Simulation summary

Within DFT (r2SCAN), a (11-20)-oriented film of KScSe2 (about 14 Å thick (on the ordered crystal's own axes), with Rb for the outermost K) is found to have an E_vac − E_VBM of 4.22 eV.
Within DFT (r2SCAN), the (010) surface of Cd3Zn2SeTe4 in Imm2 (8.8 Å film) is found to have an E_vac − E_VBM of 5.46 eV.
The (010) face of Y3Sc2InN6 in Cmmm, no. 65 (7.1 Å film) was studied in DFT (r2SCAN), where its E_vac − E_VBM equals 3.43 eV.
Within hybrid DFT (HSE06), the (100) surface of Rb2MgCl2I2 in I4/mmm (10.2 Å film) is found to have an E_vac − E_VBM of 6.09 eV.
The (010) face of GaAl2AsSb2 in Cm, no. 8 (4.2 Å film) was studied in DFT (PBEsol), where its E_vac − E_VBM equals 5.18 eV.
Experiment gives ZnO (P63mc) an ionisation energy of 7.82 eV (photothreshold). The (001) face of ZnO in Pnma, no. 62 (13.0 Å film) was studied in DFT (r2SCAN), where its E_vac − E_VBM equals 5.41 eV.
The (10-10) surface of Rb2AuCl in R-3m (8.1 Å film) was studied in DFT (r2SCAN), where its E_vac − E_VBM equals 3.15 eV.
The (110) face of FrInO2 in I-42d, no. 122 (6.7 Å film) was studied in HISS, where its E_vac − E_VBM equals 5.72 eV.
Within mBEEF, the (001) face of KLiCu2Cl4 in I222, no. 23 (12.0 Å film) (remark: doubtful: the result may owe much to the strain of another method's geometry) is found to have an E_vac − E_VBM of 5.60 eV.
Within hybrid DFT (HSE06), the (010) surface of CdZn4S3Te2 in Imm2 (8.1 Å film) is found to have an E_vac − E_VBM of 5.37 eV.
Within HSE12, a neutral Se vacancy in a sheet of Hf3S2SeTe3 (36-atom cell) (remark: doubtful: the k-mesh, or the interpolation on it, may be too coarse) is found to have an E_vac − E_VBM of 4.53 eV.
Within HLE16, the (010) surface of SrZnO2 in Pnma (5.0 Å film) is found to have an E_vac − E_VBM of 5.03 eV.
The (100) surface of Si2GeSn in Fmm2 (12.1 Å film, hydrogen-capped) was studied in DFT (LDA), where its E_vac − E_VBM equals 4.36 eV.
Within hybrid DFT (HSE06), the (001) face of Y2Te3 in Fddd, no. 70 (12.9 Å film) is found to have an E_vac − E_VBM of 5.46 eV.
The (010) face of Sc4S5Se in C2/m, no. 12 (5.5 Å film) was studied in hybrid DFT (HSE06), where its E_vac − E_VBM equals 5.70 eV.
Within hybrid DFT (HSE06), the (010) face of Cu2HgGeS3Te in Cm, no. 8 (11.9 Å film) is found to have an E_vac − E_VBM of 6.10 eV.
A (11-20)-oriented film of SrHgO2 (about 12 Å thick, with Zn for the outermost Hg) was studied in DFT (PBEsol), where its E_vac − E_VBM equals 4.48 eV.
An isolated sheet of VTeI in P21/m, no. 11 (2 layers) was studied in rSCAN, where its E_vac − E_VBM equals 5.34 eV.
The (010) surface of Hg3STe2 in Cmc21 (7.7 Å film) was studied in HISS, where its E_vac − E_VBM equals 5.81 eV.
The (100) face of MgTl2SiTe4 in I-42m, no. 121 (8.3 Å film) was studied in DFT (r2SCAN), where its E_vac − E_VBM equals 5.71 eV.
The (110) face of antifluorite Mg2Ge (9.0 Å film) was studied in MGGAC, where its E_vac − E_VBM equals 4.20 eV.
Within DFT (LDA), an isolated sheet of InSbS3 in C2/m, no. 12 (2 layers) is found to have an E_vac − E_VBM of 5.88 eV.
Within GAM, a sheet of HfZr3Se8 in R-3m (2 layers) is found to have an E_vac − E_VBM of 5.44 eV.
The (010) face of Sc2Te3 in C2/m, no. 12 (18.2 Å film) was studied in HSEsol, where its E_vac − E_VBM equals 5.24 eV.